Calculated properties

Q: What does HSE06 give for SnMo(PO₄)₂ in C2/m, No. 12?
A: The largest magnitude of the magnetisation integrated over one Mo-centred atomic sphere is 1.08 μ_B.

Q: What does r2SCAN give for LaNi4Pt in Cmmm?
A: The energy width ΔE of the hyperbolic window is 0.00 eV and the average imaginary part of the interband relative permittivity (800–2500 nm) is 40.

Task: estimate the r2SCAN result for Pt₂Cu₃ in R3̄m, No. 166.
Answer: average imaginary part of the interband relative permittivity (800–2500 nm) 45

Task: estimate the r2SCAN+rVV10 result for Li₃Sm₃ZrSe₈ in R3̄m, No. 166 (remark: 4f levels left out).
Answer: energy above the hull (EAH) 16 meV per atom and density 5.37 g cm⁻³

Task: estimate the r2SCAN result for Ni₇Au₂ in P3̄1m, No. 162.
Answer: total spin mag. moment incl. SO coupling 4.93 μB per formula unit

Q: What does r2SCAN give for Ca5AuGa4 in P4/mmm?
A: The unscreened free-carrier plasma energy ħω_p is 5.82 eV, the minimum unscreened plasma energy over polarizations is 5.11 eV, the lowest plasmon energy ħω_pl is 11.31 eV, the negative of the ratio of the real to the imaginary part of the permittivity at 633 nm is 1.2, the total solar absorptance of an opaque surface is 29 % and the visible transmittance T_vis at a film thickness of 10 nm is 43 %.

Q: What does r2SCAN give for Mg₈In₃ in C2/m, No. 12?
A: The orbital-resolved DOS at EF for In 5s (eV⁻¹ per In atom) is 0.074 and the orbital-resolved DOS at EF for In 5p (eV⁻¹ per In atom) is 0.52.

Task: estimate the r2SCAN result for La2RhAuGa in P21/m.
Answer: per-atom electron population of the occupied La(5d) states 2.1, EF-referenced center of mass of the occupied La 5d partial DOS -2.29 eV, per-atom electron population of the occupied La(4f) states 0.2, EF-referenced center of mass of the occupied La 4f partial DOS -1.92 eV, per-atom electron population of the occupied Rh(4d) states 8.3 and EF-referenced center of mass of the occupied Rh 4d partial DOS -2.60 eV